Computed values

[r2SCAN+rVV10] TaV2C2 (space group #71): density of states within about 0.2 eV of the Fermi level = 0.455 states/eV per atom